DFT results

Calculations on scandium at the aluminum position paired with an aluminum monovacancy (ScAl–VAl) in wurtzite AlN (P63mc, No. 186) (at the global minimum of its migration energy profile) with DFT-PBEsol (remark: a rival form or path lies close; not checked against measurements) yield a defect relaxation volume in charge state -3 at EF = E_VBM of 10.9 Å^3 and a charge-state -3 relaxation volume, Fermi level pinned to the conduction band edge of -8.9 Å^3.

Calculations on substitutional aluminum paired with a carbon interstitial defect (Al(Si)–C(i)) in c-Si (charge 0, spin 1/2, about C2v symmetry, nucleus: C with 2 Si at 1.82 Å and 1 Al at 1.88 Å, part of the defect and with the most spin) with PBEsol on HSE06 geometries yield an isotropic HFCC for ¹³C of 31.3 MHz, a b(¹³C) (where A∥ = a + 2b) of 33.0 MHz and a N↑ − N↓ in the atom's Voronoi cell of 0.391 electrons.

Calculations on a surface Hf atom (bonded to 5 O, and to N of the adsorbate; 0.8 Å below the adsorbate-free surface's top heavy atom) beside intact adsorbed aniline on bare, unpassivated (001) surface of the monoclinic polymorph of HfO2 (adsorbed at a surface density of 0.95 × 10¹⁴ per cm²) with HSE06 ΔSCF on r²SCAN+rVV10 geometries (remark: its lab check passed, but had no case like this; the surface is metastable, as it has a lower form; less sure for a transition metal in a compound) yield a hafnium 4f7/2 core-electron binding energy shift (ΔCEBE) from the same level in the substrate of -0.03 eV.

With LC-ωPBE-D3(BJ)/SMD//B3LYP-D4, we obtain for the aqueous oxidation of the Si-Ge bond of Si(OH)3-GeH3 (a cluster model of SiGe) by peracetic acid (3 further explicit waters, etchant at 1 mol/L, multistep oxidation) (remark: this method missed its lab check; in ωB97M-V/SMD it lies below a neighboring minimum, so is no barrier from that side) a relative free energy of the second transition structure (H transfer) at 25 °C, with the sum of the isolated reactants set to zero of 60.5 kJ mol⁻¹.